crystal, space group, expt., theory, remark, ΔH_f [eV per atom]
BaMg4Ge2Si, P4/mmm, -, PET-MAD-S 1.6 (machine-learned potential), -, -0.44
MnGe4S2Se3, R3m, -, HSE06 hybrid DFT, not the ground state, -0.32
La2NiTe, R-3m, -, r2SCAN meta-GGA, -, -0.96
cesium nitrate (CsNO3), R32, "CsNO3 (II, P31): formation enthalpy = -494.2 kJ/mol (298 K)", r2SCAN meta-GGA, -, -1.04
CdGa2Se2Te2, C2, -, r2SCAN+D3(BJ), -, -0.58
B3N2Sb, P3m1, -, RPA@r2SCAN, -, 0.09
Ge4RuP4, P1, -, HSE06 hybrid DFT, -, -0.31
LaInZnSn, Pmmm, -, SCAN+rVV10, doubtful: it includes the strain energy of another functional's geometry, -0.51
Fr4ZnAs2, R-3m, -, HSE06 hybrid DFT, -, -0.43
HfTaNi4Si4, Cmmm, -, DFT-LDA, doubtful: it includes the strain energy of another functional's geometry, -0.70
Ti2Zr3S4Se6, P3m1, -, HSE06 hybrid DFT, doubtful: it includes the strain energy of another functional's geometry, -1.47
HgSe, P42/mnm, HgSe (F-43m): formation enthalpy = -10.4 kcal/mol (298 K), DFT (PBEsol), -, -0.17